Simulation summary

With HSE, we obtain for Co on Al's site in InAl3P4 (P-43m) (an ordered alloy) a nearest-neighbour Co–P distance, charge state +1 of 2.33 angstrom, an off-centre displacement of the Co atom at charge +1 of 0.01 angstrom, a nearest-neighbour Co–P distance, charge state 0 of 2.35 angstrom, an off-centre displacement of the Co atom at charge 0 of 0.01 angstrom, a nearest-neighbour Co–P distance, charge state -1 of 2.37 angstrom and an off-centre displacement of the Co atom at charge -1 of 0.01 angstrom.